DFT results

| Crystal | Space group | Functional | Share of the lattice thermal conductivity that is tunnelling between modes in HSE06 at 300 K [%] | Ratio of the best direction's lattice thermal conductivity to the worst's at 300 K by the Boltzmann equation in HSE06 | Lattice thermal conductivity in its worst direction at 300 K by the Boltzmann equation in HSE06 [W/(m K)] | Mean width of the phonons, as a share of their frequency, in HSE06 at 300 K [%] | Mean lattice thermal conductivity at 300 K by the Boltzmann equation in HSE06 [W/(m K)] |
|---|---|---|---|---|---|---|---|
| PbAl4O8 | #12 | Boltzmann equation in the hybrid HSE06 | 3.21 | 2.25 | 9.74 | 1.3 | 14.46 |
| MgGeP2 | #122 | Boltzmann equation in the hybrid HSE06 | 0.88 | 1.14 | 23.18 | 0.7 | 24.23 |